- Mo(110)-(2×1)-O (θ = 1/2, 3-fold hollow sites), surface Mo atom (bonded to 2 O and 10 Mo, and to C of the adsorbate; 1.1 Å below the adsorbate-free surface's top heavy atom) beside reacted AlMe2Cl (split into CH3AlCl (on Mo and O) and CH3 (on Mo)), coverage 0.89 per nm²: r2SCAN+rVV10 (remark: other products may be lower) shortest Mo–O bond length 2.06 Å, largest bonded Mo–O distance 2.08 Å, smallest bonded Mo–Mo distance 2.61 Å, longest Mo-Mo bond distance 3.17 Å, r(Mo_surf–C_ads) 2.45 Å
- clean a-InGaZnO$_{4}$ slab, Mo atom (in ClMoO2; bonded to 2 O and Cl, and to O of the surface) of reacted MoO2Cl2 (split into ClMoO2 (on Ga and O) and Cl (on Zn)), coverage 0.86 per nm²: r2SCAN+rVV10 (remark: one small patch, and a learned potential made the glass; other products may be lower) shortest Mo–O bond length 1.67 Å, largest bonded Mo–O distance 1.78 Å, length of the Mo–Cl bond 2.23 Å, d(Mo–O_surf) 1.78 Å, height above the topmost non-hydrogen atom of the adsorbate-free surface 0.6 Å
- clean (10$\bar{1}$0) surface of GaN, Mo atom (in ClMoO2; bonded to 2 O and Cl, and to 2 N and Ga of the surface) of the adsorbed product of the step MoO2Cl2 → MoO2Cl* + Cl*, coverage 1.01 per nm²: r2SCAN+rVV10 (remark: the product may have lower forms) shortest Mo–O bond length 1.66 Å, largest bonded Mo–O distance 1.78 Å, length of the Mo–Cl bond 2.53 Å, d$_{min}$(Mo_ads–N_surf) 1.97 Å, max. Mo-N bond length (adsorbate-substrate) 2.31 Å, d(Mo–Ga_surf) 2.62 Å
- bare W(110), Mo atom (in MoO2; bonded to 2 O, and to 3 W of the surface) of the adsorbed product of the step MoO2Cl* → MoO2* + Cl* (earlier: MoO2Cl2 dissociates at its bond to Cl), coverage 0.88 per nm²: r2SCAN+rVV10 (remark: the product may have lower forms) shortest Mo–O bond length 2.17 Å, largest bonded Mo–O distance 2.20 Å, d$_{min}$(Mo_ads–W_surf) 2.42 Å, max. Mo-W bond length (adsorbate-substrate) 2.78 Å, height above the topmost non-hydrogen atom of the adsorbate-free surface 1.8 Å
- 2×1-reconstructed Si(100) slab with both atoms of every dimer singly F-terminated, Mo atom (bonded to 2 O and 2 Cl) of intact adsorbed MoO2Cl2, coverage 0.85 per nm²: r2SCAN+rVV10 (remark: a bond of the surface opens) shortest Mo–O bond length 1.66 Å, largest bonded Mo–O distance 1.96 Å, shortest Mo–Cl bond length 2.25 Å, largest bonded Mo–Cl distance 2.26 Å, height above the topmost non-hydrogen atom of the adsorbate-free surface 0.9 Å
- bare Cu(100), Mo atom (in ClMoO2; bonded to 2 O and Cl, and to Cu of the surface) of reacted MoO2Cl2 (split into ClMoO2 (on Cu) and Cl (on Cu)), coverage 0.99 per nm²: r2SCAN+rVV10 (remark: other products may be lower) shortest Mo–O bond length 1.74 Å, largest bonded Mo–O distance 1.79 Å, length of the Mo–Cl bond 2.26 Å, d(Mo–Cu_surf) 2.44 Å, height above the topmost non-hydrogen atom of the adsorbate-free surface 2.0 Å
- bare monoclinic HfO2(001), Mo atom (in ClMoO2; bonded to 2 O and Cl, and to 2 O of the surface) of reacted MoO2Cl2 (split into ClMoO2 (on Hf and O) and Cl (on Hf)), coverage 0.95 per nm²: r2SCAN+rVV10 (remark: the surface is metastable, as it has a lower form; other products may be lower) shortest Mo–O bond length 1.67 Å, largest bonded Mo–O distance 1.81 Å, length of the Mo–Cl bond 2.64 Å, d$_{min}$(Mo_ads–O_surf) 1.82 Å, max. Mo-O bond length (adsorbate-substrate) 1.90 Å, height above the topmost non-hydrogen atom of the adsorbate-free surface 1.2 Å
- clean (101)-oriented anatase-type TiO$_{2}$ surface, Mo atom (bonded to 2 O and 2 Cl, and to O of the surface) of intact adsorbed MoO2Cl2, coverage 0.86 per nm²: r2SCAN+rVV10 (remark: partly dissociated, with a bond stretched by over 18%) shortest Mo–O bond length 1.67 Å, largest bonded Mo–O distance 1.75 Å, shortest Mo–Cl bond length 2.26 Å, largest bonded Mo–Cl distance 2.70 Å, d(Mo–O_surf) 1.91 Å, height above the topmost non-hydrogen atom of the adsorbate-free surface 1.7 Å
- Ge(100)-(2×1), with one H on each dimer atom, Mo atom (in ClMoO2; bonded to 2 O and Cl, and to Ge of the surface) of the adsorbed product of the step Ge-H* + MoO2Cl2 → Ge-MoO2Cl* + HCl, coverage 0.78 per nm²: r2SCAN+rVV10 (remark: the product may have lower forms) shortest Mo–O bond length 1.68 Å, largest bonded Mo–O distance 1.69 Å, length of the Mo–Cl bond 2.27 Å, d(Mo–Ge_surf) 2.57 Å, height above the topmost non-hydrogen atom of the adsorbate-free surface 2.1 Å
- Si$_{0.5}$Ge$_{0.5}$(100) with Si–OH and Ge–H on every dimer, alternating sides along the dimer row, Mo atom (in Cl2HMoO2; bonded to 2 O, H and 2 Cl, and to Ge of the surface) of reacted MoO2Cl2 (split into Cl2MoO (on Ge and H) and O (on Ge and Si)), coverage 0.82 per nm²: r2SCAN+rVV10 (remark: one random arrangement of the alloy; other products may be lower) shortest Mo–O bond length 1.66 Å, largest bonded Mo–O distance 2.20 Å, length of the Mo–H bond 1.73 Å, shortest Mo–Cl bond length 2.37 Å, largest bonded Mo–Cl distance 2.40 Å, d(Mo–Ge_surf) 2.63 Å